Simulation summary

Mg2ZnS3 [Cmc2_1] / DFT-r2SCAN / shear modulus: 24 GPa / Young's modulus: 65 GPa
CaRhP [Pnma] / r2SCAN+rVV10 / shear modulus: 56 GPa / Young's modulus: 138 GPa
RbCuHfSe3 [P2_1/m] / DFT-r2SCAN / shear modulus: 21 GPa / Young's modulus: 52 GPa
Nb3Te4 [P6_3/m] / r2SCAN+rVV10 / shear modulus: 41 GPa / Young's modulus: 102 GPa
Li3Ti4O8 [R-3m] / DFT-r2SCAN / shear modulus: 81 GPa / Young's modulus: 201 GPa
CaHoFe2O6 [Pmn2_1] / DFT-r2SCAN / shear modulus: 82 GPa / Young's modulus: 213 GPa
RbAg2AsS4 [I222] / r2SCAN+rVV10 / shear modulus: 12 GPa / Young's modulus: 31 GPa
BaAg3Al2 [Cmcm] / r2SCAN+rVV10 / shear modulus: 28 GPa / Young's modulus: 74 GPa
Ca2V2O7 [P-1] / DFT-r2SCAN / shear modulus: 31 GPa / Young's modulus: 80 GPa
AuCu3-type ThSn3 / r2SCAN+rVV10 / shear modulus: 32 GPa / Young's modulus: 84 GPa
NaYMnWO6 [P2_1] / r2SCAN+U / shear modulus: 62 GPa / Young's modulus: 160 GPa
Ti2VPd [Fm-3m] / DFT-r2SCAN / shear modulus: 53 GPa / Young's modulus: 141 GPa